Calculated properties

LAK on r²SCAN geometries predicts that a Ga atom (bonded to 5 O; 2.42 Å from the defect) at interstitial H (charge -1; as a hydroxyl; nearest metals In at 2.4 Å, Ga at 2.4 Å, Ga at 2.5 Å, Ga at 2.8 Å and Ga at 3.1 Å) in amorphous In-Ga oxide (In:Ga = 1:1) (remark: such values missed their lab check; a learned potential made the glass; it may ionize in a larger cell; metals trap two of the electrons, and in HSE06 such forms are almost never as stable as charge +1) has a quadrupole interaction constant C_Q of the ⁷¹Ga nucleus of 13.7 MHz. PBEsol on r²SCAN geometries predicts that the recoil ejection of AlF from the surface of α-Al2O3(0001) slab with O exchanged for 2 F at a density of 5.1 per nm², starting from the clean surface (outward normal recoil direction for the entire AlF unit, held by 2 Al-O and 2 Al-F bonds to the surface, Al 1.15 Å below the uppermost atom, 1.37 nm² slab at 0 K) (remark: not checked against measurements) has a rigid separation energy of neutral AlF from the surface (no atoms relaxed) of 11.14 eV.